Calculated properties

Calculations on the gas-phase dissociative electron attachment e⁻ + HfCp2(OMe)2 → HfCp(OMe)2 + Cp⁻ with r²SCAN-D4//ωB97X-D3(BJ) (remark: not checked against measurements) yield a thermochemical reaction threshold ΔE(0 K) of 1.76 eV. With r²SCAN-D4//ωB97X-D3(BJ), we obtain for the gas-phase dissociative ionization e⁻ + MoCpMe(CO) → MoCp(CO)⁺ + CH3 + 2 e⁻ (remark: not checked against measurements; a ground state's spin is unsure) a thermochemical reaction threshold ΔE(0 K) of 8.83 eV. Calculations on the gas-phase ion-pair formation e⁻ + SnMe(NH2) → Sn(NH2)⁺ + CH3⁻ + e⁻ with PBE0-D3(BJ)//ωB97X-D3(BJ) (remark: not checked against measurements) yield a thermochemical reaction threshold ΔE(0 K) of 9.11 eV. With ωB97M-V//ωB97X-D3(BJ), we obtain for the gas-phase DEA reaction InBr₃ + e⁻ → InBr₂ + Br⁻ (remark: not checked against measurements) a thermochemical reaction threshold ΔE(0 K) of -0.13 eV. With ωB97M-V//ωB97X-D3(BJ), we obtain for dissociative ionization of gas-phase SiH₄ by electron impact to give SiH₃⁺ + H + 2e⁻ (remark: not checked against measurements) a thermochemical reaction threshold ΔE(0 K) of 11.89 eV. Calculations on the gas-phase dissociative ionization e⁻ + GeH2(OMe) → GeH(OMe) + H⁺ + 2 e⁻ with B2GP-PLYP-D3(BJ)//ωB97X-D3(BJ) (remark: not checked against measurements) yield a thermochemical reaction threshold ΔE(0 K) of 15.29 eV. With B2GP-PLYP-D3(BJ)//ωB97X-D3(BJ), we obtain for the gas-phase dissociative electron attachment e⁻ + AsHI → AsI⁻ + H (remark: not checked against measurements) a thermochemical reaction threshold ΔE(0 K) of 1.22 eV. With PBE0-D3(BJ)//ωB97X-D3(BJ), we obtain for the gas-phase dissociative ionization e⁻ + ZnEt(NH2) → Zn(NH2) + C2H5⁺ + 2 e⁻ (remark: not checked against measurements) a thermochemical reaction threshold ΔE(0 K) of 11.01 eV. With B2GP-PLYP-D3(BJ)//ωB97X-D3(BJ), we obtain for the gas-phase dissociative ionization e⁻ + MoH2Cl → MoH2 + Cl⁺ + 2 e⁻ (remark: not checked against measurements) a thermochemical reaction threshold ΔE(0 K) of 16.86 eV. With r²SCAN-D4//ωB97X-D3(BJ), we obtain for gas-phase C₂H₄⁺ formation via e⁻ + GeCl₂(C₂H₄) → GeCl₂ + C₂H₄⁺ + 2e⁻ (remark: not checked against measurements) a thermochemical reaction threshold ΔE(0 K) of 10.46 eV. With CCSD(T)//ωB97X-D3(BJ), we obtain for the gas-phase dissociative electron attachment e⁻ + EtCOOH → CH3CH2CO2 + H⁻ (parent molecule: propionic acid) (remark: not checked against measurements) a thermochemical reaction threshold ΔE(0 K) of 3.97 eV. Calculations on the gas-phase ion-pair formation e⁻ + As(tBu)Cl2 → AsCl2⁻ + tBu⁺ + e⁻ with CCSD(T)//ωB97X-D3(BJ) (remark: not checked against measurements; a ground state's spin is unsure) yield a thermochemical reaction threshold ΔE(0 K) of 7.58 eV. With PBE0-D3(BJ)//ωB97X-D3(BJ), we obtain for formation of C3H5⁻ (allyl anion) and neutral Ni by DEA to gaseous Ni(allyl) (remark: not checked against measurements) a thermochemical reaction threshold ΔE(0 K) of 1.44 eV. Calculations on dissociative ionization of gas-phase InH₂(NH₂) by electron impact to give InH(NH₂)⁺ + H + 2e⁻ with r²SCAN-D4//ωB97X-D3(BJ) (remark: not checked against measurements; a structure keeps a stray imaginary mode) yield a thermochemical reaction threshold ΔE(0 K) of 9.67 eV. With r²SCAN-D4//ωB97X-D3(BJ), we obtain for the gas-phase dissociative ionization e⁻ + InCl2(OCH2CF3) → InCl2 + OCH2CF3⁺ (rearranged) + 2 e⁻ (remark: not checked against measurements) a thermochemical reaction threshold ΔE(0 K) of 10.86 eV. With B2GP-PLYP-D3(BJ)//ωB97X-D3(BJ), we obtain for the gas-phase electron-impact dissociative ionization e + ZrCl₂(NH₂) → ZrCl₂⁺ + NH₂ + 2e (remark: not checked against measurements) a thermochemical reaction threshold ΔE(0 K) of 11.79 eV.